Computed values

crystal  symmetry  theory  RPA stabilization energy of the lowest antiferro- or ferrimagnetic order over FM [meV per magnetic atom]
Fe₂O₄B warwickite  P2₁/c  derived from the RPA on the spins' coupling (on r2SCAN+U's orbitals)  46